DFT results

formula  case  functional  remark  change in adsorption energy from the clean surface (positive if weaker) [eV]
NH3_ad on the ruthenium (10-15) facet already bearing Cp ligands at a surface density of 1.8 nm⁻²  lateral cell area: 1.69 nm²  r2SCAN+rVV10//rev-vdW-DF2  the same calculation in rev-vdW-DF2 missed its lab check on clean surfaces; the clean surface's cell may differ in width  0.33
HCO adsorbed on a (211) iridium surface already carrying 1.6 ethylcyclopentadienyl ligands per square nanometer  lateral cell area: 1.82 nm²  r2SCAN+rVV10//rev-vdW-DF2  the same calculation in rev-vdW-DF2 missed its lab check on clean surfaces; the clean surface's cell may differ in width  0.00
HCO/Mo(321) with 1.8 acac nm⁻² preadsorbed  1.67 nm² cell, acac: acetylacetonate  r2SCAN+rVV10//rev-vdW-DF2  the same calculation in rev-vdW-DF2 missed its lab check on clean surfaces; the layer has a lower arrangement that the search missed; the clean surface's cell may differ in width  -0.03
Si2Cl6 adsorbed on Si-terminated Mo3Si(110) precovered with 3.0 PF3 per nm²  1.35 nm² cell  optB88-vdW//rev-vdW-DF2  the same calculation in rev-vdW-DF2 missed its lab check on clean surfaces; it binds differently on the clean surface  -0.12
Rh(hfac)(CO)2 adsorbed on Rh(211) precovered with 10.1 H per nm²  1.78 nm² cell, hfac: hexafluoroacetylacetonate  optB88-vdW//rev-vdW-DF2  the same calculation in rev-vdW-DF2 missed its lab check on clean surfaces; it binds differently on the clean surface  1.15
SiH2I2(ads) on (Ni,Si)-terminated NiSi(111) with PF3(ads) already present at 2.6 nm⁻²  lateral cell area: 1.16 nm²  optB88-vdW//rev-vdW-DF2  the same calculation in rev-vdW-DF2 missed its lab check on clean surfaces; it may split as it lands; an adsorbed state may be short-lived  0.17
PF3 at Ni-terminated Ni2Si(100) (δ phase, b < a < c axis convention) precovered by 8.6 SiCl per nm²  lateral cell area: 1.05 nm²  r2SCAN+rVV10//rev-vdW-DF2  the same calculation in rev-vdW-DF2 missed its lab check on clean surfaces; the layer rearranges into a lower form than its reference; it binds differently on the clean surface  1.80